Simulation summary

We ran r²SCAN on Ca5Si7 in P-62m and found that its imaginary part of the dielectric constant due to interband transitions at 3 eV is 15 and its imaginary part of the dielectric constant due to interband transitions at 5 eV is 8.5.

We ran r²SCAN on Sn4GaIn4 in P2/m and found that its imaginary part of the dielectric constant due to interband transitions at 3 eV is 5.7 and its imaginary part of the dielectric constant due to interband transitions at 5 eV is 2.0.

When Cu4Zn4Al in I4/mmm is calculated with r²SCAN, the imaginary part of the dielectric constant due to interband transitions at 0.5 eV is 44, the imaginary part of the dielectric constant due to interband transitions at 0.75 eV is 16, the imaginary part of the dielectric constant due to interband transitions at 1 eV is 6.2, the imaginary part of the dielectric constant due to interband transitions at 1.25 eV is 4.9, the imaginary part of the dielectric constant due to interband transitions at 1.5 eV is 18 and the imaginary part of the dielectric constant due to interband transitions at 2 eV is 20.

When HfTiSnC in P-3m1 is calculated with r²SCAN, the imaginary part of the dielectric constant due to interband transitions at 3 eV is 15 and the imaginary part of the dielectric constant due to interband transitions at 5 eV is 14.

When Zn5Ir6Ti in Cmmm is calculated with r²SCAN, the imaginary part of the dielectric constant due to interband transitions at 3 eV is 19 and the imaginary part of the dielectric constant due to interband transitions at 5 eV is 7.1.

When PdCa2SrN in P4/mmm is calculated with r²SCAN, the imaginary part of the dielectric constant due to interband transitions at 0.5 eV is 4.7, the imaginary part of the dielectric constant due to interband transitions at 0.75 eV is 3.1, the imaginary part of the dielectric constant due to interband transitions at 1 eV is 1.9, the imaginary part of the dielectric constant due to interband transitions at 1.25 eV is 1.6, the imaginary part of the dielectric constant due to interband transitions at 1.5 eV is 2.5 and the imaginary part of the dielectric constant due to interband transitions at 2 eV is 10.

We ran r²SCAN on Sc3Os2Al in P4/mmm and found that its imaginary part of the dielectric constant due to interband transitions at 3 eV is 18 and its imaginary part of the dielectric constant due to interband transitions at 5 eV is 13.

We ran r²SCAN on PdPtIn in P21/m and found that its imaginary part of the dielectric constant due to interband transitions at 0.5 eV is 38, its imaginary part of the dielectric constant due to interband transitions at 0.75 eV is 18, its imaginary part of the dielectric constant due to interband transitions at 1 eV is 16, its imaginary part of the dielectric constant due to interband transitions at 1.25 eV is 16, its imaginary part of the dielectric constant due to interband transitions at 1.5 eV is 18 and its imaginary part of the dielectric constant due to interband transitions at 2 eV is 13.

When Al8Au4LaSi in P4mm is calculated with r²SCAN, the imaginary part of the dielectric constant due to interband transitions at 3 eV is 15 and the imaginary part of the dielectric constant due to interband transitions at 5 eV is 7.1.

When Al4Nb2Sc in I4/mmm is calculated with r²SCAN, the imaginary part of the dielectric constant due to interband transitions at 0.5 eV is 35, the imaginary part of the dielectric constant due to interband transitions at 0.75 eV is 33, the imaginary part of the dielectric constant due to interband transitions at 1 eV is 39, the imaginary part of the dielectric constant due to interband transitions at 1.25 eV is 28, the imaginary part of the dielectric constant due to interband transitions at 1.5 eV is 21 and the imaginary part of the dielectric constant due to interband transitions at 2 eV is 19.

We ran r²SCAN on Ru6UP4 in P-6m2 and found that its imaginary part of the dielectric constant due to interband transitions at 3 eV is 20 and its imaginary part of the dielectric constant due to interband transitions at 5 eV is 11.

When ordered W0.5Mo0.5Cr in P4/mmm is calculated with r²SCAN, the imaginary part of the dielectric constant due to interband transitions at 0.5 eV is 27, the imaginary part of the dielectric constant due to interband transitions at 0.75 eV is 32, the imaginary part of the dielectric constant due to interband transitions at 1 eV is 36, the imaginary part of the dielectric constant due to interband transitions at 1.25 eV is 55, the imaginary part of the dielectric constant due to interband transitions at 1.5 eV is 39 and the imaginary part of the dielectric constant due to interband transitions at 2 eV is 33.

When Hf3Fe2Ir in P4/mmm is calculated with r²SCAN, the imaginary part of the dielectric constant due to interband transitions at 3 eV is 17 and the imaginary part of the dielectric constant due to interband transitions at 5 eV is 11.

When ordered Y2ZnIn0.5Al0.5 in R-3m is calculated with r²SCAN, the imaginary part of the dielectric constant due to interband transitions at 0.5 eV is 29, the imaginary part of the dielectric constant due to interband transitions at 0.75 eV is 14, the imaginary part of the dielectric constant due to interband transitions at 1 eV is 15, the imaginary part of the dielectric constant due to interband transitions at 1.25 eV is 30, the imaginary part of the dielectric constant due to interband transitions at 1.5 eV is 31 and the imaginary part of the dielectric constant due to interband transitions at 2 eV is 24.

We ran r²SCAN on Pd2La2GeAs in P-6m2 and found that its imaginary part of the dielectric constant due to interband transitions at 0.5 eV is 18, its imaginary part of the dielectric constant due to interband transitions at 0.75 eV is 25, its imaginary part of the dielectric constant due to interband transitions at 1 eV is 27, its imaginary part of the dielectric constant due to interband transitions at 1.25 eV is 20, its imaginary part of the dielectric constant due to interband transitions at 1.5 eV is 18 and its imaginary part of the dielectric constant due to interband transitions at 2 eV is 12.

We ran r²SCAN on IrRu3V4 in Pmmm and found that its imaginary part of the dielectric constant due to interband transitions at 3 eV is 35 and its imaginary part of the dielectric constant due to interband transitions at 5 eV is 11.

When Zn5AuCu in Imma is calculated with r²SCAN, the imaginary part of the dielectric constant due to interband transitions at 3 eV is 13 and the imaginary part of the dielectric constant due to interband transitions at 5 eV is 3.8.

When Pd6ScY5 in Immm is calculated with r²SCAN, the imaginary part of the dielectric constant due to interband transitions at 3 eV is 4.7 and the imaginary part of the dielectric constant due to interband transitions at 5 eV is 9.7.

When Pa2PI2 in P-3m1 is calculated with r²SCAN+rVV10, the imaginary part of the dielectric constant due to interband transitions at 3 eV is 5.2 and the imaginary part of the dielectric constant due to interband transitions at 5 eV is 6.7.

When Ga2AgZr2 in P4/mbm is calculated with r²SCAN, the imaginary part of the dielectric constant due to interband transitions at 3 eV is 13 and the imaginary part of the dielectric constant due to interband transitions at 5 eV is 8.7.

When PtMo3Ti4 in Pmmm is calculated with r²SCAN, the imaginary part of the dielectric constant due to interband transitions at 0.5 eV is 105, the imaginary part of the dielectric constant due to interband transitions at 0.75 eV is 54, the imaginary part of the dielectric constant due to interband transitions at 1 eV is 41, the imaginary part of the dielectric constant due to interband transitions at 1.25 eV is 30, the imaginary part of the dielectric constant due to interband transitions at 1.5 eV is 26 and the imaginary part of the dielectric constant due to interband transitions at 2 eV is 22.

When Ir3Zr2Sc2 in R-3m is calculated with r²SCAN, the imaginary part of the dielectric constant due to interband transitions at 0.5 eV is 8.1, the imaginary part of the dielectric constant due to interband transitions at 0.75 eV is 9.7, the imaginary part of the dielectric constant due to interband transitions at 1 eV is 12, the imaginary part of the dielectric constant due to interband transitions at 1.25 eV is 16, the imaginary part of the dielectric constant due to interband transitions at 1.5 eV is 21 and the imaginary part of the dielectric constant due to interband transitions at 2 eV is 22.

When HfNbSi in I4/mmm is calculated with r²SCAN, the imaginary part of the dielectric constant due to interband transitions at 3 eV is 17 and the imaginary part of the dielectric constant due to interband transitions at 5 eV is 11.

When SnIn2Pd4La in R-3m is calculated with r²SCAN, the imaginary part of the dielectric constant due to interband transitions at 0.5 eV is 68, the imaginary part of the dielectric constant due to interband transitions at 0.75 eV is 42, the imaginary part of the dielectric constant due to interband transitions at 1 eV is 33, the imaginary part of the dielectric constant due to interband transitions at 1.25 eV is 20, the imaginary part of the dielectric constant due to interband transitions at 1.5 eV is 16 and the imaginary part of the dielectric constant due to interband transitions at 2 eV is 7.9.